formula; space group; functional; volume [Å³ per atom]
ZrNb2C; P6_3/mmc; PET-OMat-S (machine-learned potential); 16.6